[DFT-LDA] La2YAlO6 in P-6m2: computed VBM–CBM gap = 3.4 eV